An As-on-Te substitution in tetragonal Ga<sub>2</sub>S<sub>2</sub>Te (#109) (1 in every 6 substituted) was studied in DFT (r2SCAN), where its substitution energy E<sub>sub</sub> equals 1.3 eV. A N-on-S substitution (4-fold site) in orthorhombic Fe<sub>2</sub>AgS<sub>3</sub> (#64) (1 in every 12 substituted) was studied in DFT (LDA) (remark: doubtful: it includes the strain energy of another functional's geometry), where its substitution energy E<sub>sub</sub> equals 0.9 eV. A Ta-on-Al substitution in tetragonal AgAlTe<sub>2</sub> (silver aluminum telluride) (#122) (1 in every 8 substituted) was studied in r2SCAN+D3(BJ)-ATM, where its substitution energy E<sub>sub</sub> equals 2.5 eV. A W-on-Ti substitution in tetragonal STO (1 in every 8 substituted) was studied in r2SCAN+D3(BJ)-ATM, where its substitution energy E<sub>sub</sub> equals 3.9 eV.